Computed values

At the HSE06+D3(BJ) level, a neutral O vacancy (site 4 of 4) in CaSb₂O₄ (space group C2/m) (vs. pure elements, 28 atoms/cell) (remark: doubtful: it includes the strain energy of another functional's geometry) shows a formation energy of 4.03 eV.
According to r2SCAN, a neutral As vacancy (site 3 of 4) in In₅Ga₃As₄Sb₄ (space group P1) (vs. pure elements, 32 atoms/cell) has a formation energy of 2.19 eV.
According to HSE06, a neutral Pt vacancy in PtAs (space group P3̄m1) (36-atom supercell, As-rich conditions) (remark: doubtful: it includes the strain energy of another functional's geometry) has a formation energy of 1.98 eV.
At the r2SCAN+D3(BJ)-ATM level, a neutral O interstitial in Y5Ag2In (space group I4/mcm) (32-atom cell, from the pure elements) shows a formation energy of -6.69 eV.
At the r2SCAN level, neutral antisite As on the Al sublattice (site 2 of 2) in Ga₆Al₂P₃As₅ (space group Pm) (vs. pure elements, 32 atoms/cell) shows a formation energy of 2.86 eV.
At the PBEsol level, the neutral O interstitial in fcc vanadium dihydride (24-atom supercell, V-rich conditions) shows a formation energy of -0.97 eV.
According to MS1, a neutral Co vacancy in Y₂RhCoC (space group P4/mmm) (vs. pure elements, 30 atoms/cell) (remark: doubtful: it includes the strain energy of another functional's geometry) has a formation energy of 2.83 eV.
At the LDA level, neutral antisite Ga on the As sublattice (site 1 of 2) in Ga₇P₂As₂Sb₃ (space group Cm) (vs. pure elements, 42 atoms/cell) (remark: doubtful: it includes the strain energy of another functional's geometry) shows a formation energy of 1.56 eV.
At the TM level, a neutral In vacancy (site 1 of 4) in In₄GaAlSb₆ (space group P3m1) (vs. pure elements, 36 atoms/cell) (remark: doubtful: it includes the strain energy of another functional's geometry) shows a formation energy of 2.15 eV.
At the PBEsol level, a neutral Fe vacancy in La₃Fe₂Cu₂Si₄ (space group Immm) (vs. pure elements, 33 atoms/cell) shows a formation energy of 1.47 eV.
At the PBEsol level, a neutral Sn vacancy (next to 1 Au and 1 Sn) in Sr₃AuSn₃ (space group P1̄) (vs. pure elements, 28 atoms/cell) shows a formation energy of 1.92 eV.
According to LDA, a neutral O vacancy (site 3 of 4) in body-centered tetragonal niobium dioxide (space group I4₁/a) (48-atom supercell, O-rich conditions) (remark: doubtful: it includes the strain energy of another functional's geometry) has a formation energy of 6.91 eV.
According to PET-OMat-S (machine-learned potential), a neutral Se vacancy (site 4 of 5) in PtSeTe (space group P3m1) (vs. pure elements, 45 atoms/cell) (remark: doubtful: it includes the strain energy of another functional's geometry) has a formation energy of 1.42 eV.
According to PET-OMat-S (machine-learned potential), a neutral Rb-on-Ag antisite in Rb2AgCrCl6 (space group Fm-3m) (40-atom cell, from the pure elements) has a formation energy of -2.29 eV.
According to r2SCAN, a neutral Au vacancy in Mg₄Au₂Zn (space group R3̄m) (vs. pure elements, 28 atoms/cell) has a formation energy of 2.14 eV.
At the GAM level, a neutral native Ge interstitial in Fr₂GeP₂ (space group Ibam) (vs. pure elements, 30 atoms/cell) (remark: doubtful: it includes the strain energy of another functional's geometry) shows a formation energy of 2.33 eV.
According to BEEF-vdW, a neutral Sb vacancy in LaPt₅Sb (space group P1̄) (vs. pure elements, 42 atoms/cell) (remark: doubtful: it includes the strain energy of another functional's geometry) has a formation energy of 2.47 eV.
According to PBEsol, a neutral Ca vacancy (8-fold site) in Ca₂AsH (space group Cmcm) (vs. pure elements, 32 atoms/cell) has a formation energy of 4.19 eV.
At the HSE06 level, neutral antisite Au on the S sublattice (3-fold site) in V₂AuS₄ (space group Imm2) (vs. pure elements, 35 atoms/cell) (remark: doubtful: it includes the strain energy of another functional's geometry) shows a formation energy of 2.02 eV.
According to MS0, a neutral native Ga interstitial in La₅Pd₂Ga (space group Fmmm) (vs. pure elements, 32 atoms/cell) (remark: doubtful: it includes the strain energy of another functional's geometry) has a formation energy of -0.36 eV.
At the r2SCAN+SOC level, a neutral H interstitial in Sc2Pd8Te (space group P4/mmm) (33-atom cell, from the pure elements) (remark: doubtful: it includes the strain energy of another functional's geometry) shows a formation energy of 0.13 eV.
At the HSE06 level, a neutral Pb vacancy (site 2 of 3) in Pb₃SnS₂Se₂ (space group Pmm2) (vs. pure elements, 32 atoms/cell) (remark: doubtful: it includes the strain energy of another functional's geometry) shows a formation energy of 2.44 eV.
At the rVV10 level, neutral antisite Se on the Sn sublattice (next to 1 S and 5 Se) in Sn₂Ge₂SSe₇ (space group Pm) (vs. pure elements, 24 atoms/cell) shows a formation energy of 1.39 eV.
According to HSE06, neutral antisite Sc on the In sublattice in Sc₂In₂GaN₅ (space group R3̄m) (vs. pure elements, 30 atoms/cell) has a formation energy of -4.66 eV.
At the LDA level, a neutral Ac vacancy in MgAc₂O₄ (space group I4/mmm) (vs. pure elements, 35 atoms/cell) (remark: doubtful: it includes the strain energy of another functional's geometry) shows a formation energy of 11.34 eV.
At the HSE06 level, neutral antisite Sn on the Cu sublattice (next to 2 Cu, 6 Pd and 4 Sn) in cabriite (Pd₂CuSn) (vs. pure elements, 32 atoms/cell) (remark: doubtful: it includes the strain energy of another functional's geometry) shows a formation energy of 0.54 eV.
According to r2SCAN, a neutral Fe vacancy in Hf2FeIr (space group P4/mmm) (32-atom cell, from the pure elements) has a formation energy of 0.83 eV.
At the r2SCAN level, a neutral Se vacancy (site 2 of 4) in RbCrSnSe₄ (space group Pm) (vs. pure elements, 28 atoms/cell) (remark: doubtful: the cells may differ in a second way, such as a distortion that only some of them made, so their differences needn't come from the stated change) shows a formation energy of 1.83 eV.
At the MACE-MPA-0 (machine-learned potential) level, a neutral Ge vacancy in Ta₂Mn₃Ge (space group P6₃/mmc) (vs. pure elements, 36 atoms/cell) shows a formation energy of 3.28 eV.
According to r2SCAN, the neutral Cu interstitial in In₄Ga₃N₇ (space group R3m) (vs. pure elements, 42 atoms/cell) has a formation energy of 3.26 eV.
At the HSE06 level, a neutral Li interstitial in SiSn (space group Fmmm) (48-atom cell, Si-rich) (remark: doubtful: it includes the strain energy of another functional's geometry) shows a formation energy of -0.14 eV.
According to HSE06, a neutral O vacancy (next to 4 Cd and 2 Zn) in Cd₃ZnO₄ (space group Cmmm) (vs. pure elements, 32 atoms/cell) (remark: doubtful: it includes the strain energy of another functional's geometry) has a formation energy of 2.86 eV.